DFT (PBEsol) gives Ba3 O9 Ti2 Zr1 (P4/mmm) an average electron effective mass of 0.63 m_0.